Computed values

At the optB88-vdW//rev-vdW-DF2 level, the reaction acac* + HI* → Hacac* + I* on Cu(111) (Hacac: acetylacetone (enol), acac: acetylacetonate) (remark: the same calculation in rev-vdW-DF2 missed its lab check; no saddle, as the path falls straight to the products; the top lies below the separated reactants or products) shows an energy barrier of the proposed pathway from the isolated adsorbed reactants of -0.08 eV. At the RPBE//rev-vdW-DF2 level, the Ru(CH₃)F₄ + H → RuF₄ + CH₄ reaction with all species adsorbed on Al/Ru-terminated RuAl(110) (remark: the barrier may be far too high, as the top wasn't joined to the reactant; no saddle, as the path falls straight to the products) shows an energy barrier of the proposed pathway from the isolated adsorbed reactants of 1.18 eV. At the optB88-vdW//rev-vdW-DF2 level, RhCl(PF₃)₂* + BH₂* → Rh(PF₃)₂* + BH₂Cl* on Rh(211) (remark: the same calculation in rev-vdW-DF2 missed its lab check; a bond is so stretched that an adsorbate may be little more than its pieces; the barrier may be far too high, as the path may not begin at the reactant's lowest pose; the path may not begin at the reactant's pose; no saddle, as the path falls straight to the products) shows an energy barrier of the proposed pathway from the isolated adsorbed reactants of 0.72 eV. According to rev-vdW-DF2, MoO₂I₂* + Si* -> MoO₂I* + SiI* on Mo (111) (remark: this method missed its lab check; a bond is so stretched that an adsorbate may be little more than its pieces; no saddle, and the path may rise further; a reactant or product has no intact minimum) has an energy barrier of the proposed pathway from the isolated adsorbed reactants of 1.27 eV. According to rev-vdW-DF2, the reaction ScI3* + Si* → ScI2* + SiI* on Sc/Si-terminated ScSi(010) (axes c < a < b) (remark: this method missed its lab check; no saddle, and the path may rise further) has an energy barrier of the proposed pathway from the isolated adsorbed reactants of 1.71 eV.